Calculated properties

According to PET-OMat-S (machine-learned potential), YCrB4 (No. 65) (remark: without LO-TO splitting) has a top zone-centre optical mode of 914 cm^-1.

At the SevenNet-l3i5+D3(BJ) (machine-learned potential) level, a sheet of ordered BiOCl0.5Br0.5 (-2% biaxial strain in its plane) (remark: without LO-TO splitting) shows a top zone-centre optical mode of 550 cm^-1.

At the DFT (r2SCAN) level, neptunium monosulfide (NpS) (No. 225) (remark: doubtful; without LO-TO splitting) shows a top zone-centre optical mode of 267 cm^-1.

At the DFT (r2SCAN) level, SnSiSe (No. 129) (remark: without LO-TO splitting) shows a top zone-centre optical mode of 219 cm^-1.